SnPtS₄, atomically thin sheet by HSEsol => ionization energy 6.76 eV
(10-10) B8 MgTe surface, 18.3 Å film by MS2 => ionization energy 5.89 eV
(10-10) α-NaS surface, 4.4 Å film by GGA-PBEsol => ionization energy 3.41 eV
PbZnSSe (P63mc), (10-10) surface, 10.2 Å film by SCAN => ionization energy 5.44 eV
SnS₂, atomically thin sheet by GGA-PBEsol => ionization energy 6.80 eV
(11-20) RbLaO₂ surface (No. 166), 7.5 Å film by GGA-PBE => ionization energy 3.21 eV
GeSc2Te4 (I-4m2), (100) surface, 8.7 Å film by GGA-PBEsol => ionization energy 4.68 eV
Ge2SeTe (P21/m), sheet, 1 layer by GGA-PBEsol => ionization energy 4.48 eV
Sb₄SeSTe₄ (No. 6), atomically thin sheet, 1 layer by r²SCAN+rVV10 (remark: doubtful) => ionization energy 5.29 eV
Bi₂Te₃ (No. 166), atomically thin sheet, 2 layers by PBEsol+D3 => ionization energy 5.04 eV; vs lab value: Bi2Te3 (R-3m): ionisation energy = 5.3 eV (photoemission threshold)
(100) ordered Mg₀.₇₅Zn₀.₂₅O surface (No. 139), 8.5 Å film by HSE06@PBE => ionization energy 6.26 eV
(10-10) wurtzite ZnSe surface, 14.0 Å film by HSE06@PBE => ionization energy 6.36 eV; vs lab value: ZnSe (F-43m): ionisation energy = 6.7 eV (approximate)